Computed values

compound	symmetry	case	theory	remark	result
ordered MgSe₀.₂₅Te₀.₇₅	P3m1, No. 156	+1.5% (0001) biaxial strain	PET-OMat-S (machine-learned potential)	-	strain energy per atom 2.699 meV per atom; ⟨σ_∥⟩ (tension positive) 0.886 GPa
In₄Ga₄Se₆TeS	Amm2, No. 38	+2% [010] uniaxial strain	PET-OMAD-S (machine-learned potential)	-	strain energy per atom 0.973 meV per atom; uniaxial stress σ (positive in tension) 0.650 GPa
SmPtSi₃	I4mm, No. 107	-1.5% (001) biaxial strain	SevenNet-l3i5 (machine-learned potential)	-	strain energy per atom 3.039 meV per atom; ⟨σ_∥⟩ (tension positive) -1.838 GPa
Sr₂TiSnO₆	P4/mmm, No. 123	+1.12% shear, axes [001] and [100]	PBEsol	-	strain energy per atom 0.467 meV per atom; σ_shear 1.074 GPa
SnGeSeTe	Pm, No. 6	+1.6% [010] uniaxial strain	rev-vdW-DF2	-	strain energy per atom 0.916 meV per atom; uniaxial stress σ (positive in tension) 0.670 GPa
Co6Pd	C2/m	-2.4% biaxial strain in the (001) plane	PET-OMat-S (machine-learned potential)	-	strain energy per atom 11.51 meV per atom; ⟨σ_∥⟩ (tension positive) -6.835 GPa
hexagonal La₂O₂S	P3̄m1, No. 164	+2.4% (112̄0) biaxial strain	PBEsol	-	strain energy per atom 11.38 meV per atom; ⟨σ_∥⟩ (tension positive) 3.995 GPa
La₂NiO₄	Fmmm, No. 69	-2.4% (110) biaxial strain	PET-OMat-S (machine-learned potential)	-	strain energy per atom 11.61 meV per atom; ⟨σ_∥⟩ (tension positive) -5.822 GPa
Ti8Al4CN3	P2/m	+1% biaxial strain in the (001) plane	PBE	-	strain energy per atom 2.524 meV per atom; ⟨σ_∥⟩ (tension positive) 3.111 GPa
ordered In₀.₇₅Ga₀.₂₅As	R3m, No. 160	+3.6% [0001] uniaxial strain	PET-OMAD-S (machine-learned potential)	-	strain energy per atom 9.685 meV per atom; uniaxial stress σ (positive in tension) 3.196 GPa
TaNb₃As₂P₂	Cm, No. 8	+0.5% (001) biaxial strain	PBEsol	-	strain energy per atom 0.661 meV per atom; ⟨σ_∥⟩ (tension positive) 1.540 GPa
MgZn₂O₃	P3m1, No. 156	+2.25% (0001) biaxial strain	rigid-ion Morse (force field)	-	strain energy per atom 4.978 meV per atom; ⟨σ_∥⟩ (tension positive) 2.571 GPa
InTl₂GaSe₄	P2/m, No. 10	(001) in-plane biaxial strain of +1.5%, no out-of-plane cell relaxation	PBEsol	-	strain energy per atom 3.509 meV per atom; ⟨σ_∥⟩ (tension positive) 1.597 GPa
Pb2ZrTiO6	I4mm	-0.8% biaxial strain in the (001) plane	PBE	-	strain energy per atom 0.958 meV per atom; ⟨σ_∥⟩ (tension positive) -1.439 GPa
CsRbSiBrI5	Imm2	+0.8% biaxial strain in the (001) plane	SevenNet-0 (machine-learned potential)	-	strain energy per atom 0.165 meV per atom; ⟨σ_∥⟩ (tension positive) 0.075 GPa
ordered AgBr₀.₅I₀.₅	C2/m, No. 12	+2.4% shear, axes [010] and [100]	GFN1-xTB (tight binding)	-	strain energy per atom 1.064 meV per atom; σ_shear 0.524 GPa
MoSSe	P3m1, No. 156	(0001) in-plane biaxial strain of +3%, no out-of-plane cell relaxation	PBE+D3(BJ)	-	strain energy per atom 23.72 meV per atom; ⟨σ_∥⟩ (tension positive) 6.751 GPa
HfZr₂TiO₈	C222, No. 21	-2% [100] uniaxial strain	r2SCAN	-	strain energy per atom 2.302 meV per atom; uniaxial stress σ (positive in tension) -2.616 GPa
ScGaN2	R-3m	+1.5% uniaxial strain along [11-20]	SevenNet-l3i5 (machine-learned potential)	-	strain energy per atom 1.217 meV per atom; uniaxial stress σ (positive in tension) 2.352 GPa
fcc Ni	-	(111) in-plane biaxial strain of +2.4%, no out-of-plane cell relaxation	CHGNet 0.3.0 (machine-learned potential)	-	strain energy per atom 17.17 meV per atom; ⟨σ_∥⟩ (tension positive) 9.478 GPa
ordered MgSe₀.₇₅S₀.₂₅	Pm3̄m, No. 221	+1.2% shear, axes [001] and [110]	PBEsol	-	strain energy per atom 0.400 meV per atom; σ_shear 0.533 GPa
HfZrSi₃	Cc, No. 9	(001) in-plane biaxial strain of -3.6%, no out-of-plane cell relaxation	PET-OMat-S (machine-learned potential)	-	strain energy per atom 41.33 meV per atom; ⟨σ_∥⟩ (tension positive) -12.16 GPa
ordered Ge₁.₅Si₁.₅N₄	P6̄, No. 174	+1.5% (0001) biaxial strain	PET-OMat-S+D3(BJ) (machine-learned potential)	-	strain energy per atom 7.099 meV per atom; ⟨σ_∥⟩ (tension positive) 6.607 GPa
ScMn₄Al₈	I4/mmm, No. 139	uniaxial strain ∥ [100]: +1.5%, transverse dimensions constant	MACE-MPA-0 (machine-learned potential)	-	strain energy per atom 2.395 meV per atom; uniaxial stress σ (positive in tension) 3.422 GPa
InGaSeTe	Fmmm, No. 69	+3.6% [100] uniaxial strain	PBE	-	strain energy per atom 6.549 meV per atom
In₂GaAlO₆	Cm, No. 8	+3% (001) biaxial strain	MACE-MPA-0 (machine-learned potential)	-	strain energy per atom 13.40 meV per atom; ⟨σ_∥⟩ (tension positive) 5.821 GPa
EuBaHfTiO₆	F4̄3m, No. 216	(001) in-plane biaxial strain of -3%, no out-of-plane cell relaxation	CHGNet 0.3.0+D3(BJ) (machine-learned potential)	-	strain energy per atom 34.53 meV per atom; ⟨σ_∥⟩ (tension positive) -15.29 GPa
paraelectric LiNbO₃	-	-1.5% (0001) biaxial strain	PBEsol	-	strain energy per atom 4.323 meV per atom; ⟨σ_∥⟩ (tension positive) -4.485 GPa
MgZn₂Te₃	Imm2, No. 44	+1% (001) biaxial strain	PET-OMAD-S (machine-learned potential)	-	strain energy per atom 0.940 meV per atom; ⟨σ_∥⟩ (tension positive) 0.505 GPa
O1-NiO₂	P3̄m1, No. 164	+0.5% (0001) biaxial strain	PET-MAD-S 1.6+D3(BJ) (machine-learned potential)	-	strain energy per atom 0.725 meV per atom; ⟨σ_∥⟩ (tension positive) 2.216 GPa
L10 FeNi	P4/mmm	-1% biaxial strain in the (001) plane	PBEsol	doubtful	strain energy per atom 2.140 meV per atom
CrMn₅GaGe	Amm2, No. 38	+5.4% shear, axes [001] and [010]	MACE-MPA-0 (machine-learned potential)	doubtful: it relaxed to a cell whose proportions differ from the given one's by over 8%	strain energy per atom 11.20 meV per atom; σ_shear 5.315 GPa